Computed values

Calculations on Ir2NiCr [Pmmm, no. 47] with r2SCAN yield a reflectivity (450 nm) of 65 %, a reflectivity (550 nm) of 67 %, a reflectivity (633 nm) of 69 % and a reflectivity (650 nm) of 69 %.